First-principles data

| Formula | Symmetry | System | Functional | Remark | Result | measured |
|---|---|---|---|---|---|---|
| fluorite-type PtAl₂ | Fm-3m, cubic | Ga_{Pt} center, substitution level 1/16 | HSE06 hybrid DFT | - | density of states within about 0.4 eV of the Fermi level 0.311 states/eV per atom | - |
| Y₂Ir₃GaSi₄ | P-4m2, tetragonal | Cd_{Ga} center, substitution level 1/4 | DFT (PBEsol) | - | substitution energy 0.62 eV | - |
| Ge₃C | Imm2, orthorhombic | - | BEEF-vdW | doubtful: it includes the strain energy of another functional's geometry | formation energy 0.67 eV per atom | - |
| ScBi₃S₆ | P2₁/m, monoclinic | neutral V_{Bi} center (site 1 of 3), vs. pure elements, 40 atoms/cell | r2SCAN meta-GGA | - | formation energy 2.46 eV | - |
| BaCuSn₂ | Cmcm, orthorhombic | (001) slab, t_film = 4.6 Å | MS-PBEl | - | density of states within about 0.2 eV of the Fermi level 0.634 states/eV per atom | - |
| SrCaCu₂F₈ | I-4, tetragonal | Cr_{Cu} center (site 2 of 2), substitution level 1/8 | DD-r²SCANH | doubtful | calculated widest gap near the Fermi level 3.765 eV | - |
| Sb2Si2O7 | C2/m | - | BEEF-vdW | - | volume 13.9 Å³ per atom | - |
| NiCu₈ | I4/mmm, tetragonal | (001) slab, t_film = 5.3 Å | r²SCAN+rVV10 | - | work function 4.79 eV | - |
| Ga₂AlAs₃ | I-4m2, tetragonal | - | DFT-LDA | - | volume 22.4 Å³ per atom | - |
| PdNiCu₂ | R-3m, rhombohedral | (10-10) slab, t_film = 5.2 Å | HISS | doubtful | work function 4.37 eV | - |
| Pt₅In | Cmmm, orthorhombic | (010) slab, t_film = 17.9 Å | optB88-vdW | - | density of states within about 0.2 eV of the Fermi level 0.943 states/eV per atom | - |
| Fr2AgGaF6 | Fm-3m | Pb substituting for Ga, 1 in 4 | r²SCAN+rVV10 | doubtful: the moment doesn't fit the electron count, so bands are partly filled on this k-mesh | net spin moment of the cell 0.750 μB; largest spin moment on one atom 0.105 μB | - |
| Hf₂Zr₅MoC₄N₄ | Cm, monoclinic | two solute atoms far from each other | r²SCAN+SOC | - | density of states within about 0.4 eV of the Fermi level 0.270 states/eV per atom | - |
| SrPdAgAs₂ | P4/nmm, tetragonal | (100) slab, t_film = 4.4 Å | MS-B86bl | - | work function 3.62 eV | - |
| Nb₂MoGa₂ | P4/mbm, tetragonal | (100) slab, t_film = 13.5 Å | DFT (PBEsol) | - | work function 4.32 eV | - |
| KSnH | Ama2, orthorhombic | - | r2SCAN meta-GGA | - | hole mass (harmonic mean over directions) 0.489 m_e | - |
| CuSn₂ | Pnma, orthorhombic | (100) slab, t_film = 10.7 Å | HSEsol | - | calculated band gap 0.00 eV | - |
| HfIn₂ | I4₁/amd, tetragonal | - | MS-B86bl | - | density of states within about 0.4 eV of the Fermi level 0.381 states/eV per atom | - |
| Mg₅Sn₂ | C2/c, monoclinic | neutral V_{Sn} center, magnesium-rich, 28 atoms/cell | r2SCAN meta-GGA | - | formation energy 1.05 eV | - |
| Zr₃C₂N | P-3m1, trigonal | (10-10) slab, t_film = 5.7 Å | MACE-MPA-0 (machine-learned potential) | - | surface energy 3.37 J/m² | - |
| Ir₅Al₆ | Immm, orthorhombic | (001) slab, t_film = 6.3 Å | HSE06 hybrid DFT | - | calculated band gap 0.00 eV | - |
| Ta2CrSe4Te2 | P3m1 | In substituting for Ta (site 1 of 2), 1 in 8 | rVV10 | doubtful | change in volume per atom 4.348 % | - |
| TaMo7 | R-3m | - | HSE12s | - | density of states within about 0.2 eV of the Fermi level 0.396 states/eV per atom | - |
| ordered PbS₀.₇₅Se₀.₂₅ | Pmmm, orthorhombic | neutral S_{Se} center, vs. pure elements, 32 atoms/cell | PET-OMat-S (machine-learned potential) | doubtful: it includes the strain energy of another functional's geometry | formation energy -0.08 eV | - |
| SnPt₇Al₄ | Cm, monoclinic | near configuration | r2SCAN meta-GGA | - | density of states within about 0.4 eV of the Fermi level 0.298 states/eV per atom; interaction energy of the pair (negative for attraction) 1.000 eV | - |
| monteponite (CdO) | - | - | r²SCAN+D3(BJ) | doubtful: the gap is so narrow that the bands may be crossed or inverted | calculated band gap 0.06 eV | optical gap 2.3 eV (direct) |
| Ca2Pb | Pnma | neutral Ca vacancy (13-fold site), 24-atom cell | HSE06 hybrid DFT | - | calculated gap between filled and empty levels 0.000 eV | - |
| Ca₂LaSbO₆ | P2₁/c, monoclinic | (001) slab, t_film = 16.5 Å | PBEsol+D3 | doubtful: the cells may differ in a second way, such as a distortion that only some of them made, so their differences needn't come from the stated change | electron affinity 0.90 eV | - |
| SrCuGaN | P4/nmm, tetragonal | (100) slab, t_film = 7.5 Å | PET-OMat-S (machine-learned potential) | - | surface energy 0.83 J/m² | - |
| Sc₃Pd₄Ag | R-3m, rhombohedral | neutral V_{Pd} center (next to 3 Ag, 6 Pd and 5 Sc), vs. pure elements, 32 atoms/cell | MACE-MPA-0 (machine-learned potential) | - | formation energy 1.47 eV | - |
| BiSb₃Te₆ | - | (010)-cut slab, with a thickness of about 8 Å, orientation given in the ordered crystal's own axes | HSE06 hybrid DFT | - | electron affinity 4.15 eV | - |
| Sc₄VRu₅ | P4/mmm, tetragonal | neutral v_{Ru} center (site 1 of 3), vs. pure elements, 40 atoms/cell | HSE06 hybrid DFT | doubtful: it includes the strain energy of another functional's geometry | formation energy 1.28 eV | - |